Formula, Space group, System, Theory, Result
Pt2Al9, "P2_1/c, #14", "biaxial ε∥ = +0.75%, (001) plane", PET-OMat-S (machine-learned potential), strain energy 1.180 meV per atom; average of the two in-plane principal stresses (tension taken as positive) 1.492 GPa
Ga5AlN6, "Cm, #8", "biaxial ε∥ = +1.5%, (100) plane", GFN1-xTB (tight binding), strain energy 3.504 meV per atom; average of the two in-plane principal stresses (tension taken as positive) 2.857 GPa
YInSc5N7, Cm, -1% biaxial strain in the (001) plane, DFT-PBE, strain energy 2.963 meV per atom; average of the two in-plane principal stresses (tension taken as positive) -3.952 GPa
KNaH2, P4/mmm, +1.5% shear strain between [110] and [001], RPBE+D3, strain energy 0.141 meV per atom; shear stress τ 0.205 GPa
CdHg2Zn2Te5, "Imm2, #44", "uniaxially strained by +2.25% along [100], zero transverse strain", DFT-PBEsol, strain energy 3.440 meV per atom; uniaxial tensile stress (negative in compression) 1.516 GPa
B3NP2, "Imm2, #44", "biaxial ε∥ = +2%, (100) plane", PET-OMAD-S (machine-learned potential), strain energy 12.40 meV per atom; average of the two in-plane principal stresses (tension taken as positive) 10.20 GPa
WS2, "P6_3/mmc, #194", "biaxial ε∥ = +1.2%, (0001) plane", GFN1-xTB (tight binding), strain energy 3.559 meV per atom; average of the two in-plane principal stresses (tension taken as positive) 2.729 GPa
TiO2, "Fd-3m, #227", "biaxial ε∥ = +3%, (001) plane", rigid-ion Morse (force field), strain energy 8.205 meV per atom; average of the two in-plane principal stresses (tension taken as positive) 1.876 GPa
ZnSiN2, "P3m1, #156", "biaxial ε∥ = +1.2%, (0001) plane", DFT-PBEsol, strain energy 3.583 meV per atom; average of the two in-plane principal stresses (tension taken as positive) 4.646 GPa
Sb2S3, "R-3m, #166", "biaxial ε∥ = +2.4%, (0001) plane", PET-OMat-S+D3(BJ) (machine-learned potential), strain energy 6.661 meV per atom; average of the two in-plane principal stresses (tension taken as positive) 1.845 GPa
Sn2OF2, "C2/m, #12", [001] axis strained uniaxially by -2.25%, rev-vdW-DF2, strain energy 1.010 meV per atom; uniaxial tensile stress (negative in compression) -0.681 GPa
Cu2InGaSe4, "I-4, #82", "biaxial ε∥ = -1%, (001) plane", DFT (LDA), strain energy 1.066 meV per atom; average of the two in-plane principal stresses (tension taken as positive) -0.771 GPa